First-principles data

Formula	Symmetry	System	Theory	Remark	Surface formation energy [J/m²]
RuBiSb	P21/c	(010) surface, 10.2 Å film	MACE-MPA-0 (machine-learned potential)	-	0.83
Ca<sub>5</sub>Ag	C2/m	(010) face, 7.7-Å-thick slab	PET-MAD-S 1.6 (machine-learned potential)	-	0.63
Fe2Co2Ni	I4mm	(110) surface, 3.5 Å film	DFT (r2SCAN)	-	2.38
Ir2Ni8Zn	C2/m	(100) surface, 12.2 Å film	BEEF-vdW	doubtful: it includes the strain energy of another functional's geometry	2.69
Sr<sub>8</sub>N<sub>4</sub>O	F-43m	(001) face, 16.2-Å-thick slab	MACE-MPA-0+D3(BJ) (machine-learned potential)	-	0.50
Sc<sub>3</sub>Pt<sub>2</sub>Al	Immm	(100) face, 7.1-Å-thick slab	vdW-DF3-opt1	doubtful: it includes the strain energy of another functional's geometry	1.59
Nb6Cr7	R-3m	(10-11) surface, 12.5 Å film	DFT (r2SCAN)	-	3.05
La3Pd2Ag	R-3c	(11-20) surface, 3.8 Å film	DFT (r2SCAN)	doubtful: the cell's symmetry or starting geometry may have kept it from a lower structure	0.90
Hg<sub>3</sub>SeTe<sub>2</sub>	Imm2	(010) face, 20.3-Å-thick slab	DFT (PBEsol)	-	0.17
PdNi	C2/m	(001) face, 4.3-Å-thick slab	DFT (r2SCAN)	doubtful: it includes the strain energy of another functional's geometry	1.95
BaMgBiH	P4/nmm	(100) face, 9.4-Å-thick slab	HSEsol	doubtful: it includes the strain energy of another functional's geometry	0.63
Sc<sub>2</sub>ZnAl<sub>3</sub>	P6<sub>3</sub>/mmc	(10-10) face, 4.6-Å-thick slab	HISS	doubtful: it includes the strain energy of another functional's geometry	1.41
ZrGe3	Cmcm	(001) surface, 5.7 Å film	HISS	doubtful: it includes the strain energy of another functional's geometry	1.26
CsCaInBr6	P312	(11-20) surface, 3.6 Å film	DFT (PBEsol)	-	0.13
HfZrN	P3m1	(11-20) face, 14.5-Å-thick slab	DFT (r2SCAN)	-	2.19
ScPd<sub>5</sub>Ag<sub>2</sub>	I4/mmm	(100) face, 8.0-Å-thick slab	hybrid DFT (HSE06)	doubtful: it includes the strain energy of another functional's geometry	1.37